## the reaction CH3OH* + I* → CH3O* + HI* on Mo(321) precovered with 5.4 I per nm², 1.11 nm² cell
RPBE//rev-vdW-DF2 results
activation barrier from the separately adsorbed reactants: 0.54 eV
reverse activation barrier from the separately adsorbed products: 0.69 eV

## Ru (P63/mmc), V randomly substituted for Ru, defect-to-lattice-site ratio 12.0:100, frozen ions, orientationally averaged
PBEsol + Kubo-Greenwood results
residual resistivity: 27.6 μΩ cm
residual resistivity per defect concentration: 2.3 μΩ cm per % of sites

## ZnS (F-43m), In on Zn's site at the intrinsic stacking fault on (111), charge +1
HSE06 on r2SCAN geometries results
remark: not checked against measurements
segregation energy (on the site nearest the fault plane, negative if bound, from the side of the polar fault on which the guest's energy is lower): -0.008 eV

## Au (Fm-3m), substitutional Cr (Au site) at the 1/2⟨110⟩ dislocation of 60° character, b = 1/2⟨110⟩, line direction ⟨110⟩, slip plane (111), defect spacing of 8.7 Å along the line
DFT (PBEsol) results
distance from Cr to its nearest atom (at the core): 2.78 Å
Löwdin charge of Cr (at the core): 0.31 e
Hirshfeld moment of Cr (at the core): 3.51 μB
distance of its best site from the core's centre: 5.5 Å
excess Voronoi volume of its best site in the clean core: -0.7 %